Simulation summary

Task: estimate the r2SCAN+U result for MnPt3O6 (Cmmm) (at 600 K).
Answer: lattice thermal conductivity κ_L of an individual 100 nm crystallite along the a axis 7.4 W/m·K, intragrain lattice thermal conductivity along b for a grain size of 100 nm 6.3 W/m·K and lattice thermal conductivity κ_L of an individual 100 nm crystallite along the c axis 11 W/m·K

Q: What does r2SCAN meta-GGA give for SrYCuSe2S (Cmcm)?
A: The electron Fröhlich coupling constant is 1.46, the polaron binding energy E_pol (electron) is 40 meV, the electron polaron mass is 0.75 m0, the dimensionless Fröhlich hole–phonon coupling constant is 1.64, the binding energy of the hole polaron is 45 meV and the effective mass of the hole polaron is 0.92 m0.